Crystal & Symmetry & Case & Method & Result \\
\hline
AuRbS & - & thin film exposing the (100) face, thickness ~10 Å, Hg replacing the outermost Au atoms & DFT-PBEsol & electron work function 3.9 eV \\
monoclinic Si2CGe & Cm & - & RPBE & mean density of states in a window of roughly ±0.4 eV centred on E_F 0.176 states/eV per atom \\